First-principles data

- YZrAs [I4/mmm]: PET-OMat-S (machine-learned potential) mean atomic volume 22 A^3/atom
- Sn2PbSi [I-42d], +1% uniaxial strain along [110]: GGA-PBEsol mean atomic volume 32 A^3/atom